| Formula | Space group | Functional | Remark | Net magnetic moment [μB per atom] |
|---|---|---|---|---|
| FeSb₂O₆ | No. 1 | r2SCAN+U | - | 0.00 |
| Rb₂TeS₂ | No. 15 | r2SCAN+rVV10 | - | 0.00 |
| ZrCu₄In | No. 216 | r2SCAN meta-GGA | - | 0.00 |
| NaHF₂ | No. 122 | DFT (PBE) | - | 0.00 |
| CaMgNiH₄ | No. 198 | r2SCAN+rVV10 | - | 0.00 |
| Rh₅Pd₃P₄ | No. 215 | r2SCAN meta-GGA | - | 0.00 |
| MgNiMn2F8 | Immm | DFT (PBE) | - | 0.67 |
| Nb₂O₃ | No. 167 | DFT (PBEsol) | - | 0.00 |
| KNbTe₂ | No. 11 | r2SCAN meta-GGA | - | 0.00 |
| NaBiTi2O6 | R-3 | r2SCAN+rVV10 | - | 0.00 |
| MnSc₂VO₆ | No. 146 | r2SCAN meta-GGA | the magnetic order is undecided | 0.00 |
| KBi₂CuS₄ | No. 36 | r2SCAN+D3 | - | 0.00 |